Calculated properties

a mean-field microkinetic model on r2SCAN+rVV10//rev-vdW-DF2 (worse than guessing on published processes) run on thermal ALD of Cu on Cu(111) from Cu(P(CH3)3)Cp, then O3, doses: 10 Pa for 2 s then 100 Pa for 10 s, with 5 s purges (remark: this model missed its lab check; the growth of metal is probably false, as such processes give oxides; the precursor already loosens a ligand as it lands; the model has no sink for the precursor's carbon, so any that stays limits growth; saturation is unsure, as dense layers rebuild the surface; no growth of Cu, with solid C favoured; that may be false, as this functional puts deposition too far uphill) finished: net Cu growth per cycle (100 °C) = 0.00 atoms/nm²